{"formula": "Al3N2P", "sg": "No. 156", "xc": "HSE", "volume [Å³/atom]": 13.2}
{"formula": "Ca2HfZrSb4", "sg": "P2/m", "xc": "HISS", "lowest optical phonon at the zone centre (negative if imaginary) [cm⁻¹]": 59.84}
{"formula": "Au5Ge", "sg": "P-1", "xc": "HSE12", "volume [Å³/atom]": 17.7}
{"formula": "defect chalcopyrite CdAl2Te4", "sg": "No. 82", "xc": "GGA-PBEsol", "remark": "doubtful", "mean electron effective mass [m_e]": 0.18}